Calculated properties

* Mo in #229, ordered alloy with Mg on 1 of 16 Mo sites, neutral Mo15Mg supercell, space group Pm-3m, uniaxial tension along [100], transverse stresses relaxed: r²SCAN E_strain at tensile strain ε = 13.6% 218.7 meV per atom, E_strain at tensile strain ε = 15% 253.6 meV per atom, E_strain at tensile strain ε = 17.5% 310.6 meV per atom
* non-crystalline Ga-Zn oxide of metal composition Ga:Zn = 1:2, O atom (neighbours Ga at 1.89 Å (which has 5 O), Zn at 1.96 Å (3 O), Zn at 1.97 Å (4 O), Zn at 2.02 Å (4 O); 2.76 Å from the defect) at an O vacancy holding one H (charge +1; as H on metal; the missing O was bonded to 1 Ga and 2 Zn; nearest metals Ga at 1.7 Å, Zn at 1.9 Å, Zn at 3.3 Å, Zn at 3.3 Å and Ga at 3.3 Å): LAK ΔSCF on r2SCAN geometries (remark: not checked against measurements; a learned potential made the glass; without the cell's charged background, about 0.2 eV higher per unit of positive charge) O 1s chemical shift in binding energy, referenced to the average of all O sites in the defect-free film 0.04 eV
* amorphous SiO2 with 4.1 × 10¹⁴ OH groups/cm², reaction O-H* + Zr(NMe2)4 → O-Zr(NMe2)3* + HNMe2 (first ligand exchange), simulation cell of area 1.45 nm²: HSE06-D3(BJ)//r2SCAN+rVV10 (remark: not checked against measurements; one patch of a glass that a learned potential made) reactant Ead (negative for exothermic adsorption) -1.18 eV, ΔE from infinitely separated reactants to infinitely separated products for the best of the sites tested -2.01 eV
* second transition state in the aqueous cleavage of the Si-Si bond of SiHF2-SiH3 (a cluster model of silicon) by HF with H3O⁺, 3 further explicit waters, etchant at 1 mol/L, its parts already together, associative path; at this point: Si-Si breaks and H transfer: ωB97M-V/SMD//B3LYP-D4 Si–Si(leaving group) Wiberg bond index 0.33, q_IAO(central Si) 1.72 e, IAO charge on the leaving Si -0.13 e
* amorphous In-Zn oxide (In:Zn = 1:2), O atom (bonded to 4 In; 3.10 Å from the defect) at an O vacancy holding one H (charge -1; as H on metal; the missing O was bonded to 3 In and 1 Zn; nearest metals In at 2.2 Å, In at 2.2 Å, Zn at 2.3 Å, In at 2.3 Å and In at 3.1 Å): HSE06 on r2SCAN geometries (remark: such values missed their lab check; a learned potential made the glass; it may ionize in a larger cell; metals trap two of the electrons, and in HSE06 such forms are almost never as stable as charge +1) ¹⁷O quadrupole coupling constant (C_Q) 4.98 MHz
* a-InGaZnO4 model prepared by cooling at 3 K/ps, O atom (bonded to 3 In and 1 Ga; 2.95 Å from the defect) at an O vacancy holding one H (charge -1; as H on metal; the missing O was bonded to 3 Ga; nearest metals Ga at 1.7 Å, Ga at 2.0 Å, Ga at 2.2 Å, Ga at 3.0 Å and Zn at 3.3 Å): LAK on r2SCAN geometries (remark: such values missed their lab check; a learned potential made the glass; metals trap two of the electrons, and in HSE06 such forms are almost never as stable as charge +1) ¹⁷O quadrupole coupling constant (C_Q) -2.41 MHz
* the gas-phase ligand exchange WO2Cl2 + SiF4 → WO2ClF + SiClF3: transition-state theory with Eckart tunneling on CCSD(T)//ωB97X-D3(BJ) (remark: not checked against measurements; its basis overbinds saddles with such heavy atoms, so the barrier is probably too low) decadic logarithm of the reaction rate constant in cm³ per molecule per second at 100 °C in the high-pressure limit -30.5, decadic logarithm of the reaction rate constant in cm³ per molecule per second at 200 °C in the high-pressure limit -27.1, decadic logarithm of the reaction rate constant in cm³ per molecule per second at 300 °C in the high-pressure limit -24.9, decadic logarithm of the reaction rate constant in cm³ per molecule per second at 400 °C in the high-pressure limit -23.4
* water-phase oxidation of Si-Si in the silicon model cluster SiH(SiH3)2-SiH3 by H2O2 with the H3O⁺ cation, 3 extra explicit H2O, preassociated etchant at 1 mol/L, concerted oxidation: LC-ωPBE-D3(BJ)/SMD//B3LYP-D4 (remark: this method missed its lab check) Δ‡G at 25 °C (greatest increase from the reactants or any preceding local minimum) 148.8 kJ mol⁻¹, decadic logarithm of the Eyring–Polanyi rate per bond in s⁻¹ at 25 °C with the pre-formed etchant complex at 1 mol dm⁻³ -13.3
* bare GaAs(110) surface, band of the symmetric Si-C stretch of CH3 bonded to Si (one mode per cell) at the reacting site after the step SiMe3(NMe2) → SiMe3* + NMe2*, simulation cell of 1.4 nm²: PBEsol (remark: not checked against measurements; the product may have lower forms) IR intensity per cell with the field normal to the surface 3.4 km/mol
* Mo2C in Pbcn, Cl migration by the interstitial mechanism: RPBE on rescaled r2SCAN geometries (remark: not checked against measurements; the lowest interstitial has a host atom off its site, which may take a high barrier to reach; in the undisturbed crystal it would dissolve less, bind to vacancies more strongly and perhaps move faster; the small cell strains the saddle, raising its energy; reaching this path from the most stable site may cost more) Em (3D diffusion, without ZPE) 2.21 eV, Em for 3D diffusion (incl. r2SCAN ZPE) 2.21 eV
* hydroxylated (001) surface of monoclinic HfO2 with 7.6 bridging OH groups per nm², F atom (in C4HF6; bonded to C, and to Hf of the surface) of reacted hexafluorobutadiene (turned into C4HF6 (with H from the slab, on Hf and O)), at a coverage of 0.95/nm²: r2SCAN+rVV10 (remark: other products may be lower) bond length d(F-C) 1.45 Å, distance from adsorbate F to the bonded surface Hf atom 2.45 Å, height above the topmost non-hydrogen atom of the adsorbate-free surface 1.0 Å
* pristine W(110), O atom (bonded to C; one of 3 alike) of intact adsorbed W(CO)6, at a coverage of 0.88/nm²: r2SCAN+rVV10 (remark: partly dissociated, with a bond stretched by over 18%; at best metastable, as a reacted form is lower) bond length d(O-C) 1.14 Å, height above the topmost non-hydrogen atom of the adsorbate-free surface 4.2 Å
* In-Ga-Zn oxide (amorphous, 2:1:3 metal atomic ratio), Zn atom (neighbours O at 1.94, 1.94, 1.98, 2.05 and 2.50 Å; nearest metal Ga at 2.78 Å), defect-free quenched configuration #4: HSE06 ΔSCF on r2SCAN geometries (remark: not checked against measurements; a learned potential made the glass) Zn 2p chemical shift in binding energy, referenced to the average of all Zn sites in the defect-free film 0.04 eV
* single indium adatom at the B-type step edge, with its triangular microfacet, on aluminum (111): r2SCAN+rVV10 energy change for attachment to the step from the lower terrace, relative to the terrace site -0.493 eV
* the reaction SiH2I2* → SiH2I* + I* on Co/Si-terminated CoSi(100) precovered with 0.6 iPr-dad per nm², 1.56 nm² cell, iPr-dad: 1,4-diisopropyl-1,4-diazabutadiene: optB88-vdW//rev-vdW-DF2 (remark: the same calculation in rev-vdW-DF2 missed its lab check on clean surfaces' barriers) reverse activation barrier from the separately adsorbed products 0.75 eV, TS energy vs. gas-phase reactant -2.40 eV
* 4H-SiC in P63mc, Nb on Si's site, 4H polytype, charge 0, spin 1/2, on the quasi-cubic site of Si, about C1 symmetry, nucleus: Si with 4 C at 1.86 to 1.91 Å, 3.02 Å from the atom with the most spin: PBEsol on HSE06 geometries (remark: not fully relaxed; the isotropic part lacks core polarization) isotropic part of the ²⁹Si hyperfine tensor -45.3 MHz, anisotropic ²⁹Si hyperfine constant b (A∥ = a + 2b) -1.02 MHz
* Au on Si's site near the interface of pseudomorphic Si0.75Ge0.25 on Si(001), 2.0 Å into the Si from interface 1, at a site bonded to 4 Si: HSE06 (remark: one site in one model) spacing of the (q/q−1) and (q+1/q) charge transition levels, U_eff = ε(q/q−1) − ε(q+1/q), at q = +1 0.40 eV, spacing of the (q/q−1) and (q+1/q) charge transition levels, U_eff = ε(q/q−1) − ε(q+1/q), at q = 0 0.32 eV, spacing of the (q/q−1) and (q+1/q) charge transition levels, U_eff = ε(q/q−1) − ε(q+1/q), at q = -1 0.54 eV
* In2O3 (amorphous), O atom (bonded to 4 In; 3.37 Å from the defect) at interstitial H (charge -1; as a hydroxyl; nearest metals In at 2.6 Å, In at 2.7 Å, In at 2.8 Å, In at 3.5 Å and In at 3.6 Å): r²SCAN (remark: not checked against measurements; a learned potential made the glass; the structure isn't a minimum in HSE06; it may ionize in a larger cell; metals trap two of the electrons, and in HSE06 such forms are almost never as stable as charge +1; includes a lasting rearrangement of the glass; without the cell's charged background, about 0.2 eV higher per unit of positive charge; with the core hole its sign may differ) initial-state O 1s core-level binding energy shift relative to the O average in the defect-free film -0.13 eV, O 1s binding energy shift without final-state effects, relative to the same atom in the absence of the defect -0.10 eV
* aqueous oxidation of an edge SiH2-Si linkage in an H-terminated 10-atom Si cluster that represents the (100) surface, by H2O2 in the presence of the F⁻ ion, microsolvated by 3 additional waters, 1 M etchant with its components preassociated, oxidation via a stepwise route: LC-ωPBE-D3(BJ)/SMD//B3LYP-D4 (remark: this method missed its lab check) ΔG(separated reactants → reactant complex) at 25 °C 20.5 kJ mol⁻¹, first transition-state Gibbs energy referenced to infinitely separated reactants (silicon–oxygen bond formation and 2 hydrogen transfers, 25 °C) 76.1 kJ mol⁻¹, G(adduct intermediate) − G(separated reactants) at 25 °C 78.7 kJ mol⁻¹, ΔG(TS2) vs. separated reactants (Si–O formation, Si–Si and O–O scission, H transfer, 25 °C) 124.2 kJ mol⁻¹, G_rel of the product complex (25 °C, reference: infinitely separated reactants) -446.9 kJ mol⁻¹
* adsorbate-free (100) surface of Si0.5Ge0.5 with p(2×2)-ordered tilted dimers, C atom (in CH3In; bonded to 3 H and In) of reacted InMe3 (split into CH3In (on Ge and Si), CH3 (on Ge) and CH3 (on Si)), at a coverage of 0.82/nm²: r2SCAN on r2SCAN+rVV10 geometries (remark: one random arrangement of the alloy; other products may be lower) Bader atomic charge q(C) in the electronic ground state -0.37 e, Q_Bader of C (final state, incl. core-hole charge) -1.23 e, Bader electrons gained by the adsorbate upon core-hole creation (overestimates the charge transfer) 0.48
* hydroxylated (0001) surface of hexagonal La2O3 with 10.0 OH groups per square nanometer, band of the bend of OH bonded to Hf and La (mixed with the bend of OH bonded to three La; one mode per cell) at the reacting site after the step O-HfCl3* + H2O → O-HfCl2(OH)* + HCl (earlier: HfCl4 binds at O-H and loses Cl as HCl), simulation cell of 1.2 nm²: rev-vdW-DF2 (remark: such values missed their lab check in r2SCAN+rVV10; one of several forms of this termination; the product may have lower forms; less sure, as it couples to atoms that were held) harmonic wavenumber 626 cm-1
* the gas-phase ligand exchange ZrHCl3 + SiH4 → ZrH2Cl2 + SiH3Cl: ωB97M-V//ωB97X-D3(BJ) κ_Eck at 100 °C for the highest-lying TS 1, κ_Eck at 200 °C for the highest-lying TS 1, κ_Eck at 300 °C for the highest-lying TS 1, κ_Eck at 400 °C for the highest-lying TS 1
* bare GaN(10-10), band of the umbrella of CH3 bonded to N (the lower in wavenumber of 2 such; one mode per cell) at the reacting site after the step SiMe3(NMe2) → SiMe3* + NMe2*, 1.0 nm² cell: rev-vdW-DF2 (remark: the product may have lower forms) harmonic wavenumber 1368 cm-1
* Al7BN8 in #8, Er incorporated on the B sublattice, atomically ordered alloy: r2SCAN with HSE06 band edges + a polaron self-interaction correction (remark: the carriers may be the host's own; a charge may not be stable; the host's gap may be too narrow; 4f levels left out) charge-state transition level (+/0) referenced to the VBM 0.07 eV, charge-state transition level (+/0) under the CBM 5.02 eV